First-principles data

compound	system	functional	remark	result
gaseous V(iPr)Cl3	-	ωB97M-V//PBE0-D3(BJ)	-	spin multiplicity 2S+1 of the electronic ground state 2
gaseous Mo(O)H	name: hydridooxomolybdenum	ωB97M-V//ωB97X-D3(BJ)	-	lowest-energy spin multiplicity 4
gaseous [Cu(OMe)]2	-	ωB97M-V//PBE0-D3(BJ)	-	spin multiplicity 2S+1 of the electronic ground state 1
gaseous ReI4	-	ωB97M-V//PBE0-D3(BJ)	a ground state's spin is unsure	spin multiplicity 2S+1 of the electronic ground state 4
gaseous ZrI⁻	anion of: zirconium monoiodide	ωB97M-V//ωB97X-D3(BJ)	-	lowest-energy spin multiplicity 3
gaseous ZrMe2	-	ωB97M-V//PBE0-D3(BJ)	spin-contaminated; a ground state's spin is unsure	spin multiplicity 2S+1 of the electronic ground state 1
gaseous RuF2(CO)⁺	cation of: carbonyldifluororuthenium	ωB97M-V//ωB97X-D3(BJ)	-	lowest-energy spin multiplicity 4
gaseous W(O)H⁺	cation of: hydridooxotungsten	ωB97M-V//ωB97X-D3(BJ)	-	lowest-energy spin multiplicity 3
gaseous Mo(CO)(PH3)⁻	rearranged, anion of: carbonyl(phosphine)molybdenum	ωB97M-V//ωB97X-D3(BJ)	-	lowest-energy spin multiplicity 2
gaseous Ni(PH3)⁺	cation of: (phosphine)nickel	ωB97M-V//ωB97X-D3(BJ)	-	lowest-energy spin multiplicity 2
gaseous MnMe(CO)3⁻	anion of: tricarbonyl(methyl)manganese	ωB97M-V//ωB97X-D3(BJ)	-	lowest-energy spin multiplicity 2
gaseous VO(OiPr)	name: isopropoxooxovanadium	ωB97M-V//ωB97X-D3(BJ)	-	lowest-energy spin multiplicity 3